First-principles data

r2SCAN predicts that In on Zn's site at the Zn core of the 30° Shockley partial in ZnSe [F-43m] (Burgers vector 1/6⟨112⟩, line along ⟨110⟩, glide plane (111), core structure: glide set, unreconstructed, one defect per 16.0 Å of line) has a nearest-neighbor distance of In at the dislocation core, charge state -1 of 2.56 Å, a Löwdin charge on In at the dislocation core in charge state -1 of -0.24 e, a separation between the most favourable binding site and the centre of the dislocation core in charge state -1 of 0.1 Å and an excess Voronoi volume, in the undecorated dislocation core, of the lowest-energy site for defect charge -1 of 14.5 %.